Simulation summary

[RPBE] AlN in F-43m, (110) surface, 7.8 Å film: surface energy γ = 2.04 J m⁻²
[LDA] CdHgBeTe3 in P3m1, (11-20) surface, 8.9 Å film (remark: doubtful: it includes the strain energy of another functional's geometry): surface energy γ = 0.27 J m⁻²
[PBEsol] orthorhombic ordered W0.5Mo0.5O2 in Cmmm, orthorhombic, (010) slab, 10.5-Å-thick slab: surface energy γ = 1.55 J m⁻²
[PET-OMat-S (machine-learned potential)] Ti3WCN in Imm2, (010) surface, 6.4 Å film: surface energy γ = 1.81 J m⁻²
[PET-OMat-S (machine-learned potential)] Cu3Au-type MnNi3, (111) slab, 4.0-Å-thick slab: surface energy γ = 2.01 J m⁻²
[PBEsol] rhombohedral B2NP in R3m, rhombohedral, (11-20) slab, 8.6-Å-thick slab (remark: doubtful: it includes the strain energy of another functional's geometry): surface energy γ = 0.60 J m⁻²
[PBE] cubic LiZn in Pm-3m, cubic, (110) slab, 8.6-Å-thick slab (remark: doubtful: it includes the strain energy of another functional's geometry): surface energy γ = 0.58 J m⁻²
[MACE-MPA-0 (machine-learned potential)] monoclinic BaNi2As2 in C2/m, monoclinic, (001) slab, 11.9-Å-thick slab: surface energy γ = 0.59 J m⁻²
[PBEsol] Au, (111) slab, 4.7-Å-thick slab: surface energy γ = 0.96 J m⁻²; vs measured: Au (Fm-3m): mean surface energy 1.39 J/m² (polycrystal)
[MACE-MPA-0 (machine-learned potential)] Pb3STe2 in I4/mmm, (100) surface, 4.5 Å film: surface energy γ = 0.12 J m⁻²
[r²SCAN] cubic ordered Ta0.25Nb0.75 in Fm-3m, cubic, (110) slab, 7.0-Å-thick slab (remark: doubtful: it includes the strain energy of another functional's geometry): surface energy γ = 2.29 J m⁻²
[SevenNet-l3i5 (machine-learned potential)] orthorhombic SbVSe4 in Imma, orthorhombic, (110) slab, 5.2-Å-thick slab: surface energy γ = 0.04 J m⁻²